First-principles data

Within transition-state theory on optB88-vdW//r2SCAN+rVV10, the reaction [C6H4N3]* + Mo(CO)6 → [C6H4N3]Mo(CO)5* + CO at a full inhibitor layer of benzotriazole (bound by benzotriazole + OH* → C6H4N3* + H2O; 2.1 per nm²), less one molecule per cell, on amorphous SiO2 with 4.1 OH per nm² (1.45 nm² cell, gas at 10 Pa) (remark: not checked against measurements; from a constrained structure, not a true saddle; one patch of a glass that a learned potential made; the reference layer relaxed to a lower form; the slab has a lower form; with estimated vibrations) is found to have a decadic logarithm of the rate coefficient in s⁻¹ for reaction out of the adsorbed state at 250 °C of -0.9.

Within transition-state theory on ωB97M-V//r2SCAN+rVV10, the reaction Mo(CO)6 → Mo(CO)5* + CO at a full inhibitor layer of butyltrihydroxysilane (bound by Si(nBu)(OH)3 + NH2* → SiC4H11O3* + NH3; 3.4 per nm²) on amorphous Si3N4 with 4.3 NH2 and 4.3 NH per nm² (1.16 nm² cell, gas at 10 Pa) (remark: not checked against measurements; from a constrained structure, not a true saddle; its edge-sharing tetrahedra may be unusually reactive; one patch of a glass that a learned potential made; the slab has a lower form; with estimated vibrations) is found to have a decadic logarithm of the rate coefficient in s⁻¹ for reaction out of the adsorbed state at 250 °C of -27.7.

The reaction O-[C3H9Si]* + MoCl5 → O-MoCl4* + [C3H9Si]Cl at a full inhibitor layer of (dimethylamino)trimethylsilane (bound by SiMe3(NMe2) + H* → SiC3H9* + C2H7N; 2.5 per nm²), less one molecule per cell, on a-HfO₂ with a surface OH coverage of 6.7 per nm² (1.19 nm² surface unit cell, gas-phase pressure of 10 Pa) was studied in transition-state theory on optB88-vdW//r2SCAN+rVV10 (remark: not checked against measurements; one patch of a glass that a learned potential made; other bonds change too; with estimated vibrations), where its decadic logarithm of the rate coefficient in s⁻¹ for reaction out of the adsorbed state at 400 °C equals -4.0.